- FeCoAlSi (iron cobalt aluminum silicide) [Pmmm]: r²SCAN with spin–orbit coupling local orbital moment on Fe for spin quantisation along the a axis 0.006 μ_B, local orbital moment on Co for spin quantisation along the a axis 0.009 μ_B, Co orbital moment for magnetization along the c axis 0.017 μ_B
- CaSn₄Te₅ (calcium tin telluride) [Immm], n-type conduction: HSE06 with spin–orbit coupling maximum S²σ/τ at 300 K 16 ×10¹⁰ W/(m K² s), maximum S²σ/τ at 600 K 55 ×10¹⁰ W/(m K² s), maximum S²σ/τ at 900 K 110 ×10¹⁰ W/(m K² s)
- Ba₃LaIr₂O₉ (barium lanthanum iridium oxide) [C2/c]: r2SCAN Ir quadrupolar coupling constant C_Q (absolute value) 615 MHz, maximum iridium nuclear quadrupole resonance (NQR) frequency 308 MHz
- Ni-Ga-Al compound Ni₆GaAl [P4/mmm]: r²SCAN with spin–orbit coupling MAE per unit volume -0.0076 MJ/m³, E_MCA -0.0007 meV per magnetic atom
- trigonal Cs₂PtC₂(112̄0) grown on cubic In₂O₃(100): r²SCAN+rVV10 work of separation 1.20 J m-2
- Ta₃O₆N [Cm], n-type conduction: r²SCAN with spin–orbit coupling Seebeck coefficient at 300 K and a carrier concentration of 1e+21 cm⁻³ -11 uV/K
- AsTeSe₃ [P2₁/m], n-type conduction: r²SCAN with spin–orbit coupling (remark: The undoped crystal's own electrons and holes change the coefficient by 10 μV/K or more up to 10²¹ per cm³ at 300 K, up to 10²¹ at 600 K and up to 10²¹ at 900 K, and the second set's often at heavier doping and lower temperature too. Those values, of which some even have their sign reversed, hang on the overlap, and on giving electrons and holes the same relaxation time. r2SCAN can close a real gap. HSE06 gives these bands no gap) Seebeck coefficient at 600 K and a carrier concentration of 1e+18 cm⁻³ 2 uV/K, Seebeck coefficient at 600 K and a carrier concentration of 1e+19 cm⁻³ 2 uV/K, Seebeck coefficient at 600 K and a carrier concentration of 1e+20 cm⁻³ 2 uV/K
- Cr-Co-Pt compound CrCo₂Pt₉ [P4/mmm]: r2SCAN average volume of chromium atoms by Bader partitioning 9.4 Å³, average volume of cobalt atoms by Bader partitioning 9.8 Å³, average volume of platinum atoms by Bader partitioning 16.2 Å³
- Fe-Ni-Ir compound Fe₃NiIr₄ [I4/mmm]: r²SCAN with spin–orbit coupling Ni orbital moment for magnetization along the c axis 0.028 μ_B, m_orb(Ni) for M ∥ [1 1̄ 0] -0.001 μ_B
- TiPt [Cmcm]: r2SCAN principal component of the electric field gradient at the platinum site 22.7 ×10²¹ V/m², (V_xx − V_yy)/V_zz at the Pt site 0.25
- Ti-Pd-Pt compound Ti₂PdPt₂ [P4/mbm]: r2SCAN Pd quadrupolar coupling constant C_Q (absolute value) 31.7 MHz, maximum palladium nuclear quadrupole resonance (NQR) frequency 9.51 MHz, principal component of the electric field gradient at the platinum site 19.6 ×10²¹ V/m², (V_xx − V_yy)/V_zz at the Pt site 0.09
- RbAuCl₄ (rubidium tetrachloroaurate) [C2/c]: r²SCAN with spin–orbit coupling (remark: The holes are so heavy that they may hop rather than move in bands, which the calculation assumes) intrinsic S at 900 K -49 uV/K